{"formula": "BaP3", "sg": "P21/c, no. 14", "xc": "rMS-RPBEl", "median of the energy distribution of optical transitions [eV]": 4.394}
{"formula": "ScAg3As2O8", "sg": "C2/m, no. 12", "case": "+2.4% biaxial strain parallel to (100)", "xc": "GGA-PBEsol", "E_strain [meV per atom]": 4.925, "mean in-plane stress σ_∥ (positive = tensile) [GPa]": 2.646}
{"formula": "Ge2ZrTiO6", "sg": "Pm, no. 6", "case": "in the Ge2HfZrO6 lattice", "xc": "HSE", "calculated direct band gap [eV]": 3.722}
{"formula": "PbCrS2", "sg": "P4/nmm, no. 129", "xc": "GGA-PBEsol", "magnetic moment [μB/atom]": 0.91}
{"formula": "Mo3Se2S2", "sg": "C2/m, no. 12", "xc": "rSCAN", "remark": "doubtful: it includes the strain energy of another functional's geometry", "ΔH_f [eV per atom]": -0.62}
{"formula": "Co2NiCu3Sn2", "sg": "Pm", "case": "-0.5% uniaxial strain along [001]", "xc": "r²SCAN", "calculated band-gap energy [eV]": 0.00}
{"formula": "Zr6CuZn", "sg": "Pm-3, no. 200", "xc": "PET-OMat-S (machine-learned potential)", "v_L (polycrystal) [km/s]": 4.693, "polycrystalline transverse sound velocity [km/s]": 2.501, "θ_D from the mean sound velocity [K]": 303.9}
{"formula": "thortveitite-type In2Si2O7", "case": "-1.5% biaxial strain parallel to (010)", "xc": "AK13", "remark": "doubtful", "hole conductivity effective mass (directional harmonic mean) [mₑ]": 3.026}
{"formula": "IrNiCu3Al5", "sg": "Cm, no. 8", "case": "sheared by +3% between the [100] and [010] axes", "xc": "GGA-PBEsol", "calculated band-gap energy [eV]": 0.00}
{"formula": "UMn2Sn2", "sg": "I4/mmm, no. 139", "xc": "GGA-PBEsol", "remark": "not the ground state", "magnetic moment [μB/atom]": 1.43}
{"formula": "Ag4AlGa3Se8", "sg": "C2, no. 5", "xc": "OFR2", "remark": "doubtful: it includes the strain energy of another functional's geometry", "ΔH_f [eV per atom]": -0.51}
{"formula": "C4N5Se3", "sg": "P-1, no. 2", "case": "at p = 4.5 GPa", "xc": "HSE12", "calculated band-gap energy [eV]": 0.00}
{"formula": "Ba2Sr2LiZn", "sg": "Amm2, no. 38", "xc": "PET-OMat-S (machine-learned potential)", "ΔH_f [eV per atom]": -0.06}
{"formula": "Ba5Ga", "sg": "P4/mmm, no. 123", "xc": "HSEsol", "calculated band-gap energy [eV]": 0.00}
{"formula": "Li2MnSiSe4", "sg": "I-42m, no. 121", "case": "+0.75% biaxial strain parallel to (001)", "xc": "r²SCAN", "average electron effective mass [mₑ]": 1.49}
{"formula": "YSc2SiC", "sg": "P4/mmm, no. 123", "xc": "r²SCAN", "ΔH_f [eV per atom]": -0.74}
{"formula": "SiSSe", "sg": "P21/c, no. 14", "case": "+2% axial strain along [001] at fixed cross-section", "xc": "rev-vdW-DF2", "onset of the high-absorption region (α ≥ 10/μm) [eV]": 3.164, "reflectance at 589 nm [%]": 21.57, "refractive index at 589 nm": 2.735, "extinction coefficient at 589 nm": 0.000, "refractive index at 193 nm": 2.435, "extinction coefficient at 193 nm": 1.797}
{"formula": "Mg2Hg6S5Se3", "sg": "P3m1", "case": "+2.4% biaxial strain in the (11-20) plane, other dimensions held", "xc": "BEEF-vdW", "calculated band-gap energy [eV]": 0.00}
{"formula": "TiPt2Al", "sg": "P4/mmm", "case": "-3% biaxial strain in the (001) plane", "xc": "r²SCAN", "mean atomic volume [Å3/atom]": 14.4}
{"formula": "MoRu4Cu", "sg": "I422", "xc": "HSE", "calculated band-gap energy [eV]": 0.00}
{"formula": "Cs2FeSe2", "sg": "Ibam", "xc": "HISS", "magnetic moment [μB/atom]": 0.80}
{"formula": "Zn6S5Te", "sg": "C2, no. 5", "xc": "PET-OMat-S+D3(BJ) (machine-learned potential)", "mean atomic volume [Å3/atom]": 20.7}
{"formula": "NbMoSi", "sg": "Pnma, no. 62", "case": "at p = 10 GPa", "xc": "r²SCAN", "lattice parameter a [Å]": 6.724, "unit-cell edge length b [Å]": 3.329, "cell parameter along the c axis [Å]": 7.969, "density [g/cm³]": 8.079, "mean NN distance [Å]": 2.491, "distance from molybdenum to the closest atom in its first coordination shell [Å]": 2.442}
{"formula": "Mn3Co4Ga", "sg": "P4/mmm, no. 123", "xc": "GGA-PBEsol", "mean atomic volume [Å3/atom]": 11.1}
{"formula": "C4H16Cl6N2Pt", "sg": "Immm, no. 71", "case": "uniaxial [100] strain of -1.6%", "xc": "r²SCAN+rVV10", "E_strain [meV per atom]": 0.231, "uniaxial stress (tension positive) [GPa]": -0.363}
{"formula": "Hf3Ni2Si3Ge", "sg": "Cm, no. 8", "xc": "PET-OMat-S (machine-learned potential)", "ΔH_f [eV per atom]": -0.72}
{"formula": "Rb2K2MgP2", "sg": "R-3m, no. 166", "case": "in the Rb2K2CdP2 lattice", "xc": "PET-OMat-S (machine-learned potential)", "compression modulus [GPa]": 14}
{"formula": "Zn2In2S2Se3", "sg": "P-3m1, no. 164", "xc": "rev-vdW-DF2", "remark": "doubtful: the gap is so narrow that the bands may be inverted", "hole conductivity effective mass (directional harmonic mean) [mₑ]": 0.848}
{"formula": "Ti2Ta2Nb2C3", "sg": "C2/m, no. 12", "xc": "TASK", "DOS within ~0.2 eV of E_F [states/eV per atom]": 0.430}
{"formula": "Sb2Te3", "sg": "I41md, no. 109", "case": "in the In2Te3 lattice", "xc": "M06-SX", "calculated direct band gap [eV]": 0.771}
{"formula": "TiNbN2", "sg": "P4/mmm, no. 123", "case": "+1.6% biaxial strain parallel to (001)", "xc": "GGA-PBEsol", "mean atomic volume [Å3/atom]": 10.2}
{"formula": "TlRuCrO6", "sg": "P312, no. 149", "xc": "SevenNet-0 (machine-learned potential)", "remark": "without LO-TO splitting", "highest-frequency Γ mode without LO–TO splitting [cm⁻¹]": 559}